Simulation summary

* gas-phase formation of SiF2(CH3)2 and CH4 from SiF(CH3)3 and HF by protonolysis: ωB97X-D3(BJ) activation entropy at 298 K and 1 bar (from separated reactants, singlet path) -143.5 J/(mol K), zero-point contribution to the activation enthalpy (from separated reactants, singlet path) 1.4 kJ/mol
* gas-phase formation of In(CH3O)2(CH3) and CH4 from In(CH3O)(CH3)2 and CH3OH by protonolysis: ωB97X-D3(BJ) activation entropy at 298 K and 1 bar (from separated reactants, singlet path) -167.8 J/(mol K), zero-point contribution to the activation enthalpy (from separated reactants, singlet path) -6.7 kJ/mol
* ligand-exchange reaction Si(CH3)3(N(CH3)2) + GeH4 → SiH(CH3)2(N(CH3)2) + GeH3CH3 in the gas phase: ωB97X-D3(BJ) activation entropy at 298 K and 1 bar (from separated reactants, singlet path) -166.7 J/(mol K), zero-point contribution to the activation enthalpy (from separated reactants, singlet path) 9.1 kJ/mol
* gas-phase formation of SiHF2N(CH3)2 and H2 from SiH2FN(CH3)2 and HF by protonolysis: ωB97X-D3(BJ) activation entropy at 298 K and 1 bar (from separated reactants, singlet path) -143.5 J/(mol K), zero-point contribution to the activation enthalpy (from separated reactants, singlet path) 1.4 kJ/mol
* exchange reaction VCl4(g) + SiH(CH3)3(g) → VHCl3(g) + SiCl(CH3)3(g): ωB97X-D3(BJ) activation entropy at 298 K and 1 bar (from separated reactants, doublet path) -162.9 J/(mol K), zero-point contribution to the activation enthalpy (from separated reactants, doublet path) 3.4 kJ/mol
* gas-phase protolysis RuCp2 + CH3CH2OH → Ru(CH3CH2O)Cp + CpH: ωB97X-D3(BJ) activation entropy at 298 K and 1 bar (from separated reactants, singlet path) -147.6 J/(mol K), zero-point contribution to the activation enthalpy (from separated reactants, singlet path) -11.9 kJ/mol
* gas-phase formation of RuCl2F3 and HF from RuClF4 and HCl by protonolysis: ωB97X-D3(BJ) activation entropy at 298 K and 1 bar (from separated reactants, quartet path) -146.0 J/(mol K), zero-point contribution to the activation enthalpy (from separated reactants, quartet path) 1.2 kJ/mol
* the gas-phase abstraction Ru(C2H5)Cp(CO)2 + O → Ru(C2H4)Cp(CO)2 + OH: ωB97X-D3(BJ) activation entropy at 298 K and 1 bar (from separated reactants, triplet path) -123.3 J/(mol K), zero-point contribution to the activation enthalpy (from separated reactants, triplet path) -14.7 kJ/mol
* the gas-phase protolysis TaBr3F2 + HF → TaBr2F3 + HBr: ωB97X-D3(BJ) activation entropy at 298 K and 1 bar (from separated reactants, singlet path) -138.9 J/(mol K), zero-point contribution to the activation enthalpy (from separated reactants, singlet path) -4.8 kJ/mol
* vapor-phase HI addition to MoOCl3 producing Mo(OH)Cl3I: ωB97X-D3(BJ) activation entropy at 298 K and 1 bar (from separated reactants, doublet path) -159.5 J/(mol K), zero-point contribution to the activation enthalpy (from separated reactants, doublet path) -0.7 kJ/mol
* gas-phase formation of Mo(CH2CHCH2)3(NH2NH) and CH3CHCH2 from Mo(CH2CHCH2)4 and N2H4 by protonolysis: ωB97X-D3(BJ) activation entropy at 298 K and 1 bar (from separated reactants, singlet path) -161.1 J/(mol K), zero-point contribution to the activation enthalpy (from separated reactants, singlet path) -8.7 kJ/mol
* SiH2I2 + GeH3 → SiH2I + GeH3I (abstraction, gas phase): ωB97X-D3(BJ) activation entropy at 298 K and 1 bar (from separated reactants, doublet path) -127.4 J/(mol K), zero-point contribution to the activation enthalpy (from separated reactants, doublet path) 2.3 kJ/mol